When O3-LiVO2 is calculated with GGA-PBE, the energy of formation is -2.24 eV/atom.

When beryllium uranium nitride (BeUN2) (P4/mmm) is calculated with r²SCAN, the calculated band gap is 0.00 eV.